Simulation summary

According to DFT (PBEsol), tetragonal CuRuWTi (space group P4mm) has a calculated band gap of 0.0 eV.
At the DFT (PBEsol) level, a (110) slab of cubic NiCoSi (space group F-43m) (t_film = 9.5 Å) shows a calculated band gap of 0.0 eV.
At the DFT-LDA level, a (010) slab of orthorhombic SnS (space group Pnma) (t_film = 6.0 Å) shows a calculated band gap of 0.7 eV. In the lab, bulk SnS (orthorhombic, Pnma) shows a band gap of 1.08 eV.
According to HSE06@PBE, the (111) surface of cubic BaCl2 (space group Fm-3m) (8.4 Å film) has a calculated band gap of 6.6 eV.